BEEF-vdW on rescaled rev-vdW-DF2 geometries gives one carbon atom incorporated on the cobalt sublattice of CoAl at 4.1 Å below the Al/Co-terminated (110) face (C relaxes off the site) (remark: the same calculation in rev-vdW-DF2 missed its lab check on pure metals) an E_f(C_Co) referenced to CH4(g) − 2 H2(g) and to FM bulk Co of 5.41 eV.

DFT-HSE06 predicts that tetragonal (P42/nmc) HfO2 with Y on 12.5% of the cation sites and F on 6.25% of the anion sites (stress-free, one quasi-random Hf28Y4O60F4 cell) (remark: not checked against measurements; the tetragonal cell is distorted, and is tetragonal only on average) has a mean high-frequency relative permittivity of 4.22.

LC-ωPBE-D3(BJ)/SMD//B3LYP-D4 with no outer waters gives the aqueous conversion of [WO(C6H4O2)(OH)2(H2O)] (distorted octahedral, singlet, ligand bound by 2 phenolic O) to [WO(C6H4O2)(OH)2] (square pyramidal, singlet, ligand bound by 2 phenolic O) (balanced by liquid water; ligand, in any protonation state: catecholate) (remark: not checked against measurements) a standard Gibbs free energy change at 25 °C of 12.2 kJ mol⁻¹.

DFT-PBEsol gives vacancy-assisted diffusion of substitutional molybdenum on niobium sites in body-centered cubic Nb (path: the lowest for long-range travel) (remark: this method makes the host too soft in shear; a rival form or path lies close; an unconfirmed saddle; this method missed its lab check) a strain derivative of the migration barrier for biaxial strain in the (110) plane (tensile positive), minimum over orientations of -56 meV/%, a biaxial strain sensitivity of the activation energy for migration, (110) plane, tension positive, signed maximum over orientations of 55 meV/% and a strain derivative of the migration barrier for uniaxial stress along [100] (tensile strain positive) of -1 meV/%.

a collision-limit estimate on r2SCAN-D4//PBE0-D3(BJ) predicts that the gas-phase reaction RuI3 → RuI2 + I (remark: not checked against measurements; spin-orbit coupling is treated only roughly) has an upper bound on log10(k∞/s⁻¹) at 200 °C of -6.0, an upper bound on log10(k∞/s⁻¹) at 300 °C of -2.3 and an upper bound on log10(k∞/s⁻¹) at 400 °C of 0.4.

LAK with a full core hole on r2SCAN geometries gives an O atom (neighbours Ga at 1.87 Å (which has 4 O), Ga at 1.98 Å (5 O), Zn at 2.05 Å (5 O)) in amorphous In-Ga-Zn oxide (In:Ga:Zn = 2:1:2) (defect-free, quenched sample 2, 1 eV broadening, energy scale calibrated to ZnO's measured peak) (remark: such values missed their lab check; a learned potential made the glass) an O K-edge onset energy (σ = 0.25 Mb) of 532.26 eV, an E_centroid (O K-edge XAS, 528–548 eV) of 538.43 eV, a photon energy of the 1st of 2 absorption maxima at the oxygen K edge of 534.4 eV and an O K-edge absorption peak energy (2nd of 2 peaks) of 542.5 eV.

DD-r2SCAN gives N on O's site in InGaZnO4 in P2/m (with its cations ordered, in its lowest form at each charge) (remark: the supercell may bias an open shell's anisotropy; not checked against measurements) an algebraically smallest eigenvalue of Pij, the elastic dipole tensor, in the 0 charge state (positive if the crystal expands) of 1.7 eV, a median of the three elastic dipole tensor eigenvalues for the defect with charge 0 (positive when the crystal tends to expand) of 2.5 eV and a largest principal value of the elastic dipole tensor in charge state 0 (positive for lattice expansion) of 4.0 eV.

DFT-PBEsol gives an ordered alloy with Zn on 1 of 8 Ga sites in GaAs in F-43m (neutral Ga7ZnAs8 cell of symmetry F-43m, in tension along [111], other stresses relaxed) a true stress in tension at 15% strain of 12.7 GPa, a true stress in tension at 17.5% strain of 13.1 GPa, a true stress in tension at 18.8% strain of 13.0 GPa and a true stress in tension at 20% strain of 10.4 GPa.

r2SCAN+rVV10 predicts that the band of the rock of NH2 bonded to Si (one mode per cell) at the reacting site before the step N-H* + SiMe3(NMe2) → N-SiMe3* + HNMe2 on α-cristobalite SiO2(101) with 4.9 NH2 per nm² (1.6 nm² cell) (remark: not checked against measurements; one of several forms of this termination) has an integrated IR absorption intensity per cell, polarised along the surface normal of 0.1 km/mol.

PBEsol + Boltzmann transport gives ZrP in Fm-3m (remark: the same calculation in r2SCAN missed its lab check; the mean free path is too short for Boltzmann transport to be reliable) a ρph(295 K) of 22.9 micro-ohm cm, a ρph(373 K) of 29.5 micro-ohm cm and a ρph(673 K) of 52.8 micro-ohm cm.

DFT-r2SCAN predicts that an O atom (bonded to 1 In and 2 Zn; 3.73 Å from the defect) at interstitial H (charge -1; as a hydroxyl; nearest metals Zn at 2.4 Å, Zn at 2.5 Å, In at 2.6 Å, In at 2.6 Å and In at 2.8 Å) in In-Zn-O in the amorphous phase (In:Zn at. ratio 1:2) (remark: not checked against measurements; a learned potential made the glass; it may ionize in a larger cell; metals trap two of the electrons, and in HSE06 such forms are almost never as stable as charge +1; includes a lasting rearrangement of the glass; without the cell's charged background, about 0.2 eV higher per unit of positive charge; with the core hole its sign may differ) has an O 1s BE shift (initial state only) vs. mean O BE of the defect-free film of -0.04 eV and an initial-state O 1s core-level binding energy shift relative to the same atom in the defect-free structure of 0.04 eV.

DFT-PBEsol gives a rhenium-for-aluminum substitution (Re_Al) in wurtzite AlN in P63mc (neutral) a Re self-force constant along the softest principal axis of 15.3 eV/Å², an on-site force constant of Re along the intermediate principal axis of 37.8 eV/Å² and an on-site force constant of Re along the stiffest direction of 37.8 eV/Å².